DFT results

We ran r2SCAN-D4//ωB97X-D3(BJ) on dissociative electron capture by gaseous Si(SH)4 to form the Si(SH)3⁻ anion and neutral SH (remark: not checked against measurements) and found that its thermochemical reaction threshold ΔE(0 K) is 1.43 eV.
We ran PBE0-D3(BJ)//ωB97X-D3(BJ) on Cl atom elimination from TaCl3(NH2) upon gas-phase electron capture to leave the TaCl2(NH2)⁻ anion (remark: not checked against measurements; a ground state's spin is unsure) and found that its thermochemical reaction threshold ΔE(0 K) is 3.70 eV.
When the gas-phase dissociative electron attachment e⁻ + SiO2 → SiO + O⁻ is calculated with CCSD(T)//ωB97X-D3(BJ) (remark: not checked against measurements), the thermochemical reaction threshold ΔE(0 K) is 2.95 eV.
We ran r2SCAN-D4//ωB97X-D3(BJ) on the gas-phase dissociative ionization e⁻ + SnH(OMe) → Sn(OMe) + H⁺ + 2 e⁻ (remark: not checked against measurements) and found that its thermochemical reaction threshold ΔE(0 K) is 16.22 eV.
We ran r2SCAN-D4//ωB97X-D3(BJ) on the gas-phase dissociative electron attachment e⁻ + Mo(iPrCp) → Mo⁻ + iPrCp (remark: not checked against measurements) and found that its thermochemical reaction threshold ΔE(0 K) is 1.70 eV.
When the gas-phase dissociative electron attachment e⁻ + GaH(OMe) → GaH⁻ + OCH3 is calculated with CCSD(T)//ωB97X-D3(BJ) (remark: not checked against measurements), the thermochemical reaction threshold ΔE(0 K) is 2.25 eV.
We ran B2GP-PLYP-D3(BJ)//ωB97X-D3(BJ) on the gas-phase dissociative electron attachment e⁻ + Hf(OiPr)4 → Hf(OiPr)3 + OiPr⁻ (remark: not checked against measurements) and found that its thermochemical reaction threshold ΔE(0 K) is 3.52 eV.
We ran PBE0-D3(BJ)//ωB97X-D3(BJ) on the gas-phase reaction e + (InH3)2 → InH3 + InH3⁻ (dissociative attachment) (remark: not checked against measurements) and found that its thermochemical reaction threshold ΔE(0 K) is 0.39 eV.
When the gas-phase dissociative electron attachment e⁻ + Ru(EtCp)(dmpd) → Ru(EtCp)⁻ + dmpd (dmpd: 2,4-dimethylpentadienyl) is calculated with ωB97M-V//ωB97X-D3(BJ) (remark: not checked against measurements; a ground state's spin is unsure), the thermochemical reaction threshold ΔE(0 K) is 4.78 eV.
We ran ωB97M-V//ωB97X-D3(BJ) on the gas-phase ion-pair formation e⁻ + HfCl(OMe) → Hf(OMe)⁺ + Cl⁻ + e⁻ (remark: not checked against measurements; the spin-orbit correction may lower a closed shell slightly too much) and found that its thermochemical reaction threshold ΔE(0 K) is 7.77 eV.
We ran r2SCAN-D4//ωB97X-D3(BJ) on the gas-phase dissociative ionization e⁻ + SiMeCl → SiCl⁺ + CH3 + 2 e⁻ (remark: not checked against measurements) and found that its thermochemical reaction threshold ΔE(0 K) is 10.37 eV.
When dissociative electron capture by gaseous BCl(NH3) to form the BCl⁻ anion and neutral NH3 is calculated with B2GP-PLYP-D3(BJ)//ωB97X-D3(BJ) (remark: not checked against measurements), the thermochemical reaction threshold ΔE(0 K) is 0.29 eV.
When the gas-phase dissociative ionization e⁻ + Ru(C4H6)(CO) → Ru(CO)⁺ + 1,3-C4H6 + 2 e⁻ (ligand: butadiene) is calculated with B2GP-PLYP-D3(BJ)//ωB97X-D3(BJ) (remark: not checked against measurements), the thermochemical reaction threshold ΔE(0 K) is 10.52 eV.
When the gas-phase dissociative ionization e⁻ + AlMe2F → AlMeF + CH3⁺ + 2 e⁻ is calculated with B2GP-PLYP-D3(BJ)//ωB97X-D3(BJ) (remark: not checked against measurements), the thermochemical reaction threshold ΔE(0 K) is 13.26 eV.
We ran ωB97M-V//ωB97X-D3(BJ) on the gas-phase dissociative ionization e⁻ + PH2(SMe) → PH2 + SMe⁺ + 2 e⁻ (remark: not checked against measurements) and found that its thermochemical reaction threshold ΔE(0 K) is 11.94 eV.
We ran r2SCAN-D4//ωB97X-D3(BJ) on the gas-phase dissociative electron attachment e⁻ + CHI2 → CHI + I⁻ (remark: not checked against measurements; a ground state's spin is unsure) and found that its thermochemical reaction threshold ΔE(0 K) is -0.26 eV.
We ran ωB97M-V//ωB97X-D3(BJ) on dissociative electron attachment to gas-phase HfH3Cl yielding H⁻ and HfH2Cl (remark: not checked against measurements) and found that its thermochemical reaction threshold ΔE(0 K) is 2.60 eV.
We ran CCSD(T)//ωB97X-D3(BJ) on the gas-phase dissociative electron attachment e⁻ + BCl(NEtMe) → BCl + NEtMe⁻ (remark: not checked against measurements) and found that its thermochemical reaction threshold ΔE(0 K) is 2.92 eV.
When the gas-phase dissociative ionization e⁻ + BCl(NMe2) → BCl⁺ + NMe2 + 2 e⁻ is calculated with B2GP-PLYP-D3(BJ)//ωB97X-D3(BJ) (remark: not checked against measurements), the thermochemical reaction threshold ΔE(0 K) is 13.53 eV.
We ran B2GP-PLYP-D3(BJ)//ωB97X-D3(BJ) on the gas-phase dissociative ionization e⁻ + GeMe3F → GeMe3 + F⁺ + 2 e⁻ (remark: not checked against measurements) and found that its thermochemical reaction threshold ΔE(0 K) is 23.13 eV.
When the process LuH(g) + e⁻ → Lu(g) + H⁺(g) + 2e⁻ is calculated with CCSD(T)//ωB97X-D3(BJ) (remark: not checked against measurements; includes a large, rough spin-orbit shift; an atom's spin-orbit lowering may be too small), the thermochemical reaction threshold ΔE(0 K) is 16.76 eV.
When the gas-phase dissociative electron attachment e⁻ + TeH(SiMe3) → Te(SiMe3) + H⁻ is calculated with ωB97M-V//ωB97X-D3(BJ) (remark: not checked against measurements), the thermochemical reaction threshold ΔE(0 K) is 1.95 eV.
We ran r2SCAN-D4//ωB97X-D3(BJ) on the gas-phase dissociative ionization e⁻ + HfH2F2 → HfH2F⁺ + F + 2 e⁻ (remark: not checked against measurements) and found that its thermochemical reaction threshold ΔE(0 K) is 14.75 eV.
When the gas-phase EI fragmentation pathway SbClBr2 + e⁻ → SbClBr + Br⁺ + 2e⁻ is calculated with r2SCAN-D4//ωB97X-D3(BJ) (remark: not checked against measurements), the thermochemical reaction threshold ΔE(0 K) is 14.63 eV.